Computed values

## reactant complex of the gas-phase oxidative addition RhCp + CH3CH2I → Rh(C2H5)CpI, triplet spin state
ωB97X-D3(BJ) results
entropy difference ΔS vs. free reactants (298 K, 1 bar): -135.1 J/(mol K)
net Hirshfeld charge on the first reactant moiety: -0.17 e
sum of atomic spin populations over the first reactant: 1.88

## α-cristobalite SiO2(101) with 4.9 Si-H per nm², reaction Si-H* + MoCl5 → Si-Cl* + MoHCl4, 1.63 nm² cell
r²SCAN+rVV10 results
remark: this method missed its lab check on barriers
transition-state energy relative to the adsorbed state: 0.80 eV
apparent activation energy relative to the separated reactants: 0.34 eV

## surface step SiH2OC(CH3)(CHC(CH3)(O))* → SiHOC(CH3)(CHC(CH3)(O))* + H* on the Cu(111) surface
harmonic transition-state theory on RPBE//rev-vdW-DF2 results
log10(k_f/s⁻¹) at 200 °C: 10.1
log10(k_f/s⁻¹) at 300 °C: 10.6
log10(k_f/s⁻¹) at 400 °C: 11.0
300 °C reverse rate constant per site at unit coverages, log10(k/s⁻¹): 10.6

## hexagonal GaN, point defect Ag_Ga, ground-state structure at each charge state q
DD-r²SCAN results
remark: not checked against measurements
trace of the relaxation volume tensor for q = -2, E_F at the VBM: 9.7 Å^3
relaxation volume of the defect with charge -2, electron chemical potential at the CBM: -2.3 Å^3
rate of change of the formation energy with equibiaxial tensile strain in (001), charge -2, Fermi level at the top of the valence band: -133 meV/%
slope of defect formation energy vs. tensile strain, uniaxial stress along [100], charge -2, Fermi level at the valence band edge: -45 meV/%

## gas-phase ion-pair formation e⁻ + MnCp(NH2) → MnCp⁺ + NH2⁻ + e⁻
ωB97M-V//ωB97X-D3(BJ) results
remark: not checked against measurements
thermochemical threshold at 0 K: 9.33 eV

## Ag incorporated at one Si lattice site lying 4.2 Å under the mixed Ru/Si termination of CsCl-type RuSi(110)
rev-vdW-DF2 results
Δz of Ag from the topmost clean-surface atoms (positive outward): -4.21 Å
Ag displacement from the ideal lattice site: 0.00 Å
distance between Ag and the closest Ru atom: 2.63 Å
distance between Ag and the closest Si atom: 2.90 Å
Bader net atomic charge Q(Ag): -0.06 e
maximum displacement of the host atoms: 0.15 Å

## amorphous Ta2O5 surface at a coverage of 4.7 OH per nm², O atom (in Cl2HHfO; bonded to H and Hf; accepting an H bond from O) of the adsorbed product of the step O-HfCl3* + H2O → O-HfCl2(OH)* + HCl (earlier: HfCl4 binds at O-H and loses Cl as HCl), θ = 0.79 nm⁻²
r²SCAN ΔSCF on r²SCAN+rVV10 geometries results
remark: not checked against measurements; one small patch, and a learned potential made the glass; the surface is metastable, as it has a lower form; the product may have lower forms
XPS chemical shift of O 1s vs. O bonded to 2 H in H2O(g): -3.74 eV
initial-state contribution to the O 1s core-level shift relative to O bonded to 2 H in gas-phase H2O: -0.63 eV
electronic relaxation part of the oxygen 1s XPS shift, referenced to O attached to 2 H in H2O vapour: -3.11 eV

## gaseous H2NCH2CH2NH2, name: ethylenediamine
ωB97X-D3(BJ) results
ZPVE: 3.045 eV

## gaseous AlHI2, name: hydridodiiodoaluminium
ωB97X-D3(BJ) results
ZPVE: 0.242 eV

## gas-phase dissociative ionization e⁻ + GaH2(SiMe3) → GaH(SiMe3)⁺ + H + 2 e⁻
ωB97M-V//ωB97X-D3(BJ) results
remark: not checked against measurements
thermochemical threshold at 0 K: 9.10 eV

## C (Fd-3m), Fe on C's site, neutral, 1e20 defects/cm³
r²SCAN + T-matrix and Boltzmann transport results
remark: this method missed its lab check
κ_L (300 K, boundary MFP 20 nm): 63.3 W/(m K)
κ_L (300 K, boundary MFP 100 nm): 171 W/(m K)
κ_L (300 K, boundary MFP 1000 nm): 333 W/(m K)

## TiH3⁻(g) → TiH2(g) + H⁻(g)
ωB97M-V//ωB97X-D3(BJ) results
remark: not checked against measurements
dissociation energy at 0 K: 2.97 eV

## clean TiN(100), inhibitor layer of 1-octanethiol (bound by OctSH → C8H17S* + ½ H2), lateral cell area: 1.78 nm²
r²SCAN+rVV10 results
remark: this method missed its lab check on layers' densities and losses; the layer may not be full
maximum coverage before sites run out or added molecules gain over 1.0 eV less than the first: 5.6 molecules per nm²

## polar o-HfO2 co-doped on the cation sublattice with Sc (12.5%) and Nb (12.5%), at zero stress, one Hf24Sc4Nb4O64 SQS realization, spatially uniform switching, roles of polar and spacer layers exchanged
HSE06 on r²SCAN+rVV10 geometries results
theoretical band-gap energy (at the transition state): 4.94 eV

## wurtzite AlN (P6_3mc), N_i–B_Al center, ground-state structure at each charge state q
DD-r²SCAN results
remark: the spin is unsure; not checked against measurements
trace of the relaxation volume tensor for q = +1, E_F at the VBM: 1.3 Å^3
relaxation volume of the defect with charge +1, electron chemical potential at the CBM: 8.3 Å^3
rate of change of the formation energy with equibiaxial tensile strain in (001), charge +1, Fermi level at the top of the valence band: 16 meV/%
minimum ∂E_form/∂ε over orientations, uniaxial tension along [100] with lateral relaxation, charge state +1, Fermi level at E_v: -40 meV/%
max ∂E_form/∂ε for [100] uniaxial stress, tension positive, maximum taken over orientations, charge state q = +1, ε_F = VBM: 97 meV/%

## gaseous InH(NMe3), name: hydrido(trimethylamine)indium
PBE0-D3(BJ)//ωB97X-D3(BJ) results
remark: not checked against measurements
ionization energy without geometry relaxation: 6.80 eV
adiabatic ionization energy (AIE): 6.61 eV